Computed values

According to HSE06, ThCo2P2 (P4/nmm) has an average DOS within approximately ±0.2 eV of the Fermi level of 0.213 states/eV per atom, a spin polarization near E<sub>F</sub> of 16.25 % and a largest local spin magnetic moment μ<sub>spin</sub> of 1.131 μB.
At the MGGAC level, the (10-11) surface of LaC8 (P6/mmm) (12.7 Å film) shows an average DOS within approximately ±0.2 eV of the Fermi level of 0.163 states/eV per atom.
At the PBEsol level, the (110) IrRhZnSn surface (F-43m, #216) (slab thickness = 6.6 Å) shows an average DOS within approximately ±0.2 eV of the Fermi level of 0.617 states/eV per atom.
At the r2SCAN+D3(BJ) level, the (110) ZrTi<sub>2</sub>Nb<sub>2</sub>N<sub>5</sub> surface (I4mm, #107) (slab thickness = 6.5 Å) (remark: doubtful) shows an average DOS within approximately ±0.2 eV of the Fermi level of 0.427 states/eV per atom.